Calculations on Pt2Ti2GeSi3 (space group Pm, #6) (on the lattice of Pt2Ni2GeSi3) with optB86b-vdW yield a density of states within about 0.2 eV of the Fermi level of 0.526 states/eV per atom.
Calculations on GaBP2 (space group R3m, #160) with PBEsol+D3(BJ) yield a volume of 16 Å³ per atom.
With DFT (r2SCAN), we obtain for Pb3Cd3STe5 (space group Pmmm, #47) an energy of formation of -0.4 eV per atom.
With DFT-PBEsol, we obtain for CuSn (space group P6/mmm, #191) (+2.4% biaxial strain in the (0001) plane, other dimensions held) a mean distance to the nearest neighbour of 2.749 Å, a shortest distance from Sn to its first shell of neighbours of 2.738 Å and a longest distance from Sn to its first shell of neighbours of 3.162 Å.